Within rev-vdW-DF2, the C(CHC)CHCHCHCH ring adsorbed on Mo(110) is found to have a minimum adsorbate–surface C–Mo distance of 2.09 Å and a length of the longest C-C bond within the adsorbed species of 1.50 Å.